Calculated properties

Q: What does transition-state theory on HSE06-D3(BJ)//r2SCAN+rVV10 with a CCSD(T) cluster correction give for the etch step (*O)2SiF2 + H(g) → (*O)SiHF2 + *O• (H• breaking the Si-O back bond, from the Si side; once the site has reacted with 1 HF) on noncrystalline SiO<sub>2</sub> surface with 4.1 OH per 100 Å² (starting coordination of one Si at the site: 2 F at 1.57, 1.58 Å + 2 O at 1.60, 1.61 Å, scissile bond 1.61 Å, A<sub>cell</sub> = 1.45 nm²) (remark: this method missed its lab check on barriers; a lower path may exist; one patch of a glass that a learned potential made; one site of one small amorphous model; semilocal DFT tends to lower or remove radicals' barriers; the saddle may be that of another motion; the surface is metastable, as it has a lower form)?
A: The log₁₀ of the barrier-crossing rate (s⁻¹ per free site) from the gas phase at 25 °C and 1 Torr is -47.1, the log₁₀ of the barrier-crossing rate (s⁻¹ per free site) from the gas phase at 250 °C and 1 Torr is -24.7 and the log₁₀ of the barrier-crossing rate (s⁻¹ per free site) from the gas phase at 600 °C and 1 Torr is -12.9.